Computed values

crystal, space group, system, method, ionization energy [eV]
SrCuP(11-20), "P6_3/mmc, #194", 8.3 Å thick film, PBE, 3.29
GeSiO4(0 0 1), "P2/c, #13", 9.3 Å thick film, vdW-DF-C09, 7.40